Q: What does r²SCAN give for Te on O's site in monoclinic HfO2 in P21/c (charge +2, on the O site with 3 Hf at 2.04 to 2.14 Å, atom: O with 3 Hf at 2.09 to 2.26 Å and 1 Te at 2.21 Å, 2.2 Å from the defect)?
A: The ground-state q_Bader(O) is -1.26 e and the change in O Bader charge relative to the perfect crystal is 0.03 e.

Task: estimate the r2SCAN on r2SCAN+rVV10 geometries result for an O atom (in C2H3O2; bonded to C, and to Zn of the surface; one of 2 alike) of reacted acetic acid (split into C2H3O2 (on Zn) and H (on F)) on fluorinated wurtzite ZnO(0001), with 5.6 bridging F per nm² (adsorption density 0.92 nm⁻²) (remark: the slab has an unscreened polarization field; other products may be lower).
Answer: Bader atomic charge q(O) in the electronic ground state -1.28 e, Bader atomic charge q(O) in the core-hole final state, hole charge counted -0.75 e, number of electrons gained by the adsorbate on core-hole formation from Bader analysis, which overestimates the charge transfer 0.22 and range of initial-state O 1s core-level shifts among like atoms (max − min) 0.12 eV